1. reaction Hdmpd* → dmpd* + H* on Ru(10-11), Hdmpd: 2,4-dimethyl-1,3-pentadiene, dmpd: 2,4-dimethylpentadienyl: RPBE//rev-vdW-DF2 activation energy from the adsorbed reactant 0.47 eV, TS energy vs. gas-phase reactant -0.32 eV
2. carbon-depositing step CCC* → C2* + C* on the (111) face of molybdenum: RPBE//rev-vdW-DF2 activation energy from the adsorbed reactant 0.64 eV
3. formation of BH$_{2}$* and hfac* from BH$_{2}$OC(CF$_{3}$)(CHC(CF$_{3}$)(O))* on the (111) facet of Rh, hfac: hexafluoroacetylacetonate: rev-vdW-DF2 (remark: this method missed its lab check; a bond is so stretched that an adsorbate may be little more than its pieces; the barrier may be far too high, as the path may not begin at the reactant's lowest pose) activation energy from the adsorbed reactant 0.71 eV